First-principles data

When Mo_Ir in IrAl(110) (Al/Ir-terminated, site depth 0.3 Å) is calculated with rev-vdW-DF2 (remark: this method missed its lab check on pure metals; run without spin, though it may be magnetic), the substitution energy of Mo for Ir relative to bulk Mo and bulk Ir is 1.96 eV and the segregation energy relative to the equivalent site 4.4 Å below the surface (negative if this site is favored) is -0.20 eV.
We ran BEEF-vdW on rescaled rev-vdW-DF2 geometries on Br in place of one Ni atom 4.4 Å below the Ni-terminated δ-Ni2Si(100) surface (axes b < a < c) (remark: the same calculation in rev-vdW-DF2 missed its lab check on pure metals; the clean slab may be magnetic; metastable, as a structure with a displaced host atom lies over 1 eV lower) and found that its E_sub (Br from HBr(g) − ½ H2(g), Ni to FM bulk Ni) is 5.54 eV.
We ran r2SCAN+rVV10 on rescaled rev-vdW-DF2 geometries on As in place of one Si atom 2.6 Å below the Si-terminated MnP-type RhSi(011) surface (axes b < a < c) (remark: the same calculation in rev-vdW-DF2 missed its lab check on pure metals) and found that its substitution energy E_sub with AsH3 gas minus 3/2 H2 as the As reservoir and solid Si as the Si reservoir is 0.26 eV and its segregation energy relative to the equivalent site 4.2 Å below the surface (negative if this site is favored) is 0.18 eV.
We ran r2SCAN+rVV10 on rescaled rev-vdW-DF2 geometries on Al-terminated RuAl(100) with one Ru atom 4.3 Å below the surface replaced by Hf (remark: the same calculation in rev-vdW-DF2 missed its lab check on pure metals) and found that its substitution energy of Hf for Ru relative to bulk Hf and bulk Ru is 0.11 eV.
We ran r2SCAN+rVV10 on rescaled rev-vdW-DF2 geometries on substitutional Pd at the Ti site 1.8 Å below the Si-terminated C54-TiSi2(111) surface (a < b < c setting) (remark: the same calculation in rev-vdW-DF2 missed its lab check on pure metals; the clean surface is partly reconstructed) and found that its substitution energy of Pd for Ti relative to bulk Pd and bulk Ti is 1.43 eV and its segregation energy relative to the equivalent site 4.7 Å below the surface (negative if this site is favored) is -0.38 eV.
When a single Al_Si defect 4.5 Å beneath the Si-terminated CoSi2(111) surface is calculated with r2SCAN+rVV10 on rescaled rev-vdW-DF2 geometries (remark: the same calculation in rev-vdW-DF2 missed its lab check on pure metals; the thin clean slab is slightly more stable with its upper planes slid), the substitution energy of Al for Si relative to bulk Al and bulk Si is 0.26 eV and the segregation energy relative to the equivalent site 6.1 Å below the surface (negative if this site is favored) is 0.01 eV.
When a single C_Si defect 1.9 Å beneath the Si-terminated NbSi2(10-12) surface (optimized geometry has C off its nominal site) is calculated with rev-vdW-DF2 (remark: this method missed its lab check on pure metals), the E_sub (C from CH4(g) − 2 H2(g), Si to Si(s)) is 3.14 eV and the segregation energy relative to the equivalent site 4.1 Å below the surface (negative if this site is favored) is -1.03 eV.
We ran RPBE on r2SCAN geometries on amorphous WSi2 with one W atom replaced by Al (site average) (remark: not checked against measurements; a learned potential made the glass) and found that its site-substitution energy against elemental bulk Al and W is 0.92 eV.